trigonal Cd2B (P-3m1) (same cell size and shape as Mg2B) was studied in r²SCAN, where its electronic density of states near the Fermi level (within about 0.2 eV) equals 0.281 states/eV per atom, its intraband plasma frequency ωp (isotropic average) equals 7.822 eV, its bare in-plane plasma frequency ωp,ab equals 8.143 eV, its unscreened plasma frequency along c equals 7.136 eV, its product of resistivity and electron mean free path, averaged over directions equals 10.06 10⁻¹⁶ Ω m² and its basal-plane resistivity scaling figure of merit (ρ0λ) equals 9.351 10⁻¹⁶ Ω m².
Within PBEsol, rhombohedral Mo2Ti3 (R-3m) (+2% equibiaxial strain in (0001), other strain components zero) is found to have an electronic density of states near the Fermi level (within about 0.2 eV) of 1.290 states/eV per atom, an E(ε) − E(0) of 14.39 meV/atom and an average in-plane normal stress (+ tensile, − compressive) of 7.083 GPa.
hexagonal NiPtCo4 (P6/mmm) (at 9 GPa) was studied in MS-B86bl, where its electronic density of states near the Fermi level (within about 0.2 eV) equals 0.754 states/eV per atom, its spin polarization near the Fermi level equals -63.81 % and its largest on-site spin moment equals 1.964 Bohr magnetons.
Within OFR2, cubic AgLaMgCa (F-43m) is found to have an electronic density of states near the Fermi level (within about 0.2 eV) of 0.801 states/eV per atom and an average electron speed at the Fermi level of 3.515 10⁵ m/s.
tetragonal Sr2Ge3Al5 (P-4m2) was studied in optB88-vdW (remark: doubtful), where its electronic density of states near the Fermi level (within about 0.2 eV) equals 0.380 states/eV per atom.
Within HSE06, Al2BiPTe4 (P2/m) is found to have an electronic density of states near the Fermi level (within about 0.2 eV) of 0.320 states/eV per atom.
SrMgZn2Ge2 (P-3m1) (-1.6% biaxial strain in the (0001) plane) was studied in r²SCAN, where its electronic density of states near the Fermi level (within about 0.2 eV) equals 0.114 states/eV per atom, its E(ε) − E(0) equals 5.902 meV/atom and its average in-plane normal stress (+ tensile, − compressive) equals -2.895 GPa.
V6GeSn (Pm-3) was studied in rVV10, where its electronic density of states near the Fermi level (within about 0.2 eV) equals 1.502 states/eV per atom.
PtNi5 (P-6m2) (-0.75% biaxial strain in the (0001) plane) was studied in HSE06, where its electronic density of states near the Fermi level (within about 0.2 eV) equals 0.353 states/eV per atom, its spin polarization near the Fermi level equals -35.58 % and its largest on-site spin moment equals 1.152 Bohr magnetons.
Within r2SCAN+SOC, orthorhombic GaZnHfMg (Pmmm) (under biaxial strain of +0.75% in the (010) plane) is found to have an electronic density of states near the Fermi level (within about 0.2 eV) of 0.311 states/eV per atom, an average electron speed at the Fermi level of 6.557 10⁵ m/s, an E(ε) − E(0) of 1.101 meV/atom and an average in-plane normal stress (+ tensile, − compressive) of 1.358 GPa.
Within SCAN, tetragonal Ni3Hf5 (P4/mmm) is found to have an electronic density of states near the Fermi level (within about 0.2 eV) of 0.801 states/eV per atom.
tetragonal VW2Ta3 (P4/mmm) was studied in PBEsol, where its electronic density of states near the Fermi level (within about 0.2 eV) equals 1.038 states/eV per atom, its polycrystalline shear modulus in the Voigt-Reuss-Hill approximation equals 70.57 GPa, its E_Hill equals 192.6 GPa, its elastic constant C11 equals 357.4 GPa, its elastic constant C12 equals 181.8 GPa and its elastic constant C13 equals 178.8 GPa.
1T-VS2 (P-3m1) was studied in LDA (VWN), where its electronic density of states near the Fermi level (within about 0.2 eV) equals 0.848 states/eV per atom, its average electron speed at the Fermi level equals 2.655 10⁵ m/s and its largest on-site spin moment equals 0.000 Bohr magnetons.
Within HISS+SOC, orthorhombic GaZn2PdBa (Imm2) (at 2 GPa) is found to have an electronic density of states near the Fermi level (within about 0.2 eV) of 0.413 states/eV per atom.
Within LDA, tetragonal InBSb2 (P-4m2) (+0.8% [001] uniaxial strain) is found to have an electronic density of states near the Fermi level (within about 0.2 eV) of 0.117 states/eV per atom, an E(ε) − E(0) of 0.482 meV/atom and a uniaxial stress (tension positive) of 0.629 GPa.
Ni3S (Cmcm) (+4.5% biaxial strain in the (001) plane) was studied in WC, where its electronic density of states near the Fermi level (within about 0.2 eV) equals 1.181 states/eV per atom.
Within rVV10, NbWS3Te (P3m1) is found to have an electronic density of states near the Fermi level (within about 0.2 eV) of 0.546 states/eV per atom, a polycrystalline shear modulus in the Voigt-Reuss-Hill approximation of 27.92 GPa, an E_Hill of 71.50 GPa, an elastic constant C11 of 170.3 GPa, an elastic constant C12 of 46.04 GPa and an elastic constant C13 of 13.51 GPa.
Within WC, orthorhombic MoTiN2 (Pmmn) is found to have an electronic density of states near the Fermi level (within about 0.2 eV) of 0.212 states/eV per atom.
Within LDA, Na2CuAsTe4 (I-42m) is found to have an electronic density of states near the Fermi level (within about 0.2 eV) of 0.676 states/eV per atom.
orthorhombic ordered LaZn0.5Cd0.5 (Pmm2) (same cell size and shape as La2ZnIn) was studied in BLYP, where its electronic density of states near the Fermi level (within about 0.2 eV) equals 1.166 states/eV per atom and its average electron speed at the Fermi level equals 2.675 10⁵ m/s.
Within HSE06, trigonal Al3CuNiCo (P3m1) (+1.6% equibiaxial strain in (11-20), other strain components zero) is found to have an electronic density of states near the Fermi level (within about 0.2 eV) of 0.273 states/eV per atom.
Within r²SCAN, rhombohedral NiPdSi4 (R-3m) is found to have an electronic density of states near the Fermi level (within about 0.2 eV) of 0.314 states/eV per atom.
trigonal Pt2ZrS2Te4 (P3m1) (+2.25% equibiaxial strain in (0001), other strain components zero) was studied in r2SCAN+rVV10+SOC, where its electronic density of states near the Fermi level (within about 0.2 eV) equals 0.439 states/eV per atom, its E(ε) − E(0) equals 12.06 meV/atom and its average in-plane normal stress (+ tensile, − compressive) equals 3.343 GPa.
hexagonal In2MgP2 (P63/mmc) was studied in SCAN+rVV10, where its electronic density of states near the Fermi level (within about 0.2 eV) equals 0.041 states/eV per atom.